Simulation summary

formula; symmetry; method; result
Zn₄InAs₃; R-3m; r2SCAN; "imaginary part of the interband dielectric function at 0.5 eV 1.1; imaginary part of the interband dielectric function at 0.75 eV 1.9; imaginary part of the interband dielectric function at 1 eV 5.9; imaginary part of the interband dielectric function at 1.25 eV 5.9; imaginary part of the interband dielectric function at 1.5 eV 5.3; imaginary part of the interband dielectric function at 2 eV 15"
Ca₃As₄; Fdd2; HSE06; "calculated min. direct gap 1.26 eV; calculated energy gap including spin-orbit interaction 0.97 eV"
La2YScSb4; P2/m; r2SCAN+rVV10; worst-axis ρ0λ 110 ×10⁻¹⁶ Ω m²
Ca2Pd2Au; C2/c; r2SCAN; "partial DOS of Ca 3d states at EF per eV and Ca atom 0.19; partial DOS of Pd 4d states at EF per eV and Pd atom 0.094; partial DOS of Au 5d states at EF per eV and Au atom 0.052"
Ca₄CdSe₅; R-3m; r2SCAN+rVV10; "hole effective mass in the ab plane 0.71 m₀; hole effective mass along [001] 0.89 m₀"
Rb₂MgSnS₄; I-4; r2SCAN+rVV10 shifted to the HSE06 gap; "energy at which direct absorption first reaches 1 per micrometre 3.65 eV; calculated blueshift of the absorption onset from the bandgap 0.07 eV; energy at which direct absorption first reaches 10 per micrometre 4.12 eV; direct optical absorption coefficient α at λ = 589 nm 0.00 per μm; ideal PCE at 0.5 μm absorber thickness (direct transitions only) 0.7 %"
Au6Zn7; R-3m; r2SCAN; "imaginary part of the interband dielectric function at 3 eV 11; imaginary part of the interband dielectric function at 5 eV 4.1"
CsTiPS5; P-1; r2SCAN + spin-orbit coupling; bandgap (r2SCAN, SOC included) 1.39 eV
Ca₃Mg₃Zn₈; Immm; r2SCAN; "volume-normalized absorption cross section of a small nanosphere in water (400–700 nm) 17 μm²/μm³; volume-normalized absorption cross section of a small nanosphere in water (700–1350 nm) 3.0 μm²/μm³"
Zr₃AlO; Cmcm; r2SCAN; "dNN(Zr–O) 2.29 Å; dNN(Zr–Al) 2.83 Å"
KBeInF4; P21/m; r2SCAN+rVV10; "EFG tensor eigenvalue Vzz for K -2.31 ×10²¹ V/m²; electric field gradient asymmetry η at the potassium nucleus 0.54; modulus of the potassium nuclear quadrupole coupling e²Qq/h 3.36 MHz; highest-frequency K NQR line 1.76 MHz; EFG tensor eigenvalue Vzz for Be 0.22 ×10²¹ V/m²; electric field gradient asymmetry η at the beryllium nucleus 0.81"
Ba2ZnN2; I4/mmm; HSE06; "calculated min. direct gap 1.34 eV; calculated energy gap including spin-orbit interaction 1.22 eV"
Sc₂NiAg; P4/mmm; r2SCAN; "EFG tensor eigenvalue Vzz for Sc 0.25 ×10²¹ V/m²; electric field gradient asymmetry η at the scandium nucleus 0.50; modulus of the scandium nuclear quadrupole coupling e²Qq/h 1.33 MHz; highest-frequency Sc NQR line 0.278 MHz; EFG tensor eigenvalue Vzz for Ag 0.13 ×10²¹ V/m²; electric field gradient asymmetry η at the silver nucleus 0.00"
Ca₃Co₄Si₄; I-43m; r2SCAN; V/N 16.2 A^3/atom
BaSr₃Mg₈; P3m1; r2SCAN; g(EF) 0.73 per eV per atom
RbLiTiTe₃; P2₁/m; r2SCAN+rVV10; "occupation n_4p per Rb atom 6.0; band center ε_4p − E_VBM of occupied Rb states -11.71 eV; occupation n_3d per Ti atom 2.7; band center ε_3d − E_VBM of occupied Ti states -2.37 eV; occupation n_5s per Te atom 1.8; band center ε_5s − E_VBM of occupied Te states -10.81 eV"